Computed values

## interstitial H in amorphous In2O3 (in cells of 150 atoms), charge -1, with H bonded to In at 1.80 Å, In at 1.83 Å, and 2.32 Å from the nearest O
DFT-r2SCAN results
remark: a learned potential made the glass; this method's wavenumbers just missed their lab check
largest harmonic wavenumber of the hydrogen vibrations: 1763 1/cm
net atomic charge of H from Bader analysis: -0.42 e

## H at an interstitial site in amorphous In-Al-Zn oxide (In:Al:Zn = 3:1:2 at. ratio), in the -1 charge state, where hydrogen bonds to zinc at 1.70 Å and indium at 1.86 and 2.45 Å and sits 2.63 Å from the nearest oxygen
DFT-r2SCAN results
remark: a learned potential made the glass; this method's wavenumbers just missed their lab check
largest harmonic wavenumber of the hydrogen vibrations: 1482 1/cm
net atomic charge of H from Bader analysis: -0.45 e

## H at an interstitial site in amorphous In-Mg-Zn oxide (In:Mg:Zn = 3:1:2 at. ratio), H bound to a pair of In atoms at distances of 1.88 and 2.02 Å, q = -1, no O closer to H than the one at 2.48 Å
DFT-r2SCAN results
remark: a learned potential made the glass; this method's wavenumbers just missed their lab check
largest harmonic wavenumber of the hydrogen vibrations: 1382 1/cm
net atomic charge of H from Bader analysis: -0.47 e

## O vacancy filled by one H in amorphous In-Sn-Zn oxide, In:Sn:Zn atomic ratio 1:1:1, H bound to a pair of In atoms at distances of 1.87 and 1.99 Å, q = +1, no O closer to H than the one at 2.58 Å
DFT-r2SCAN results
remark: a learned potential made the glass; this method's wavenumbers just missed their lab check
largest harmonic wavenumber of the hydrogen vibrations: 1474 1/cm
net atomic charge of H from Bader analysis: -0.48 e

## H at an interstitial site in amorphous Ga-Sn-Zn oxide (Ga:Sn:Zn = 1:2:4 at. ratio), q = -1, H–Sn = 1.73 Å, nearest O at 2.38 Å from H
DFT-r2SCAN results
remark: a learned potential made the glass; this method's wavenumbers just missed their lab check
largest harmonic wavenumber of the hydrogen vibrations: 1810 1/cm
net atomic charge of H from Bader analysis: -0.36 e

## interstitial hydrogen in amorphous indium magnesium oxide (In:Mg = 5:1), charge state -1, H–In bond lengths 1.81, 2.11 and 2.23 Å, nearest H–O distance 2.46 Å
DFT-r2SCAN results
remark: a learned potential made the glass; this method's wavenumbers just missed their lab check
largest harmonic wavenumber of the hydrogen vibrations: 1507 1/cm
net atomic charge of H from Bader analysis: -0.44 e

## an O vacancy holding one H in amorphous Sn-Zn oxide (Sn:Zn = 1:1), charge -1, with H bonded to Sn at 1.73 Å, and 2.91 Å from the nearest O
DFT-r2SCAN results
remark: a learned potential made the glass; this method's wavenumbers just missed their lab check
largest harmonic wavenumber of the hydrogen vibrations: 1797 1/cm
net atomic charge of H from Bader analysis: -0.38 e

## interstitial hydrogen in amorphous indium tin oxide (In:Sn = 9:1), H bound to a pair of In atoms at distances of 1.76 and 1.97 Å, q = -1, no O closer to H than the one at 2.49 Å
DFT-r2SCAN results
remark: a learned potential made the glass; this method's wavenumbers just missed their lab check
largest harmonic wavenumber of the hydrogen vibrations: 1827 1/cm
net atomic charge of H from Bader analysis: -0.43 e